Calculations on Au on Si's site in 3C-SiC [F-43m] (3C polytype, charge -2, spin 1/2, about Cs symmetry, nucleus: Si with 4 C at 1.84 to 1.91 Å, 1.84 Å from the atom with the most spin, mean of 2 alike) with DD-PBE0 on HSE06 geometries (remark: the isotropic part lacks core polarization) yield an isotropic hyperfine constant a(²⁹Si) of 15.2 MHz and an A$_{dip}$(²⁹Si) (A∥ = A$_{iso}$ + 2A_dip) of -0.27 MHz.